HSE06 run on alpha-Al2O3 (R-3c), Ga on Al's site next to Hf on Al's site, in its lowest form at each charge (remark: not checked against measurements) finished: V_rel (q = -1, EF = VBM) = 21.8 Å³, relaxation volume of the defect with charge -1, electron chemical potential at the CBM = 13.6 Å³, dΔE_f/dε for (001) in-plane biaxial strain (positive in tension), q = -1, εF = 0 at the VBM = -714 meV/%, formation energy change per unit tensile strain under [100] uniaxial stress, q = -1, EF at the valence band maximum = -250 meV/%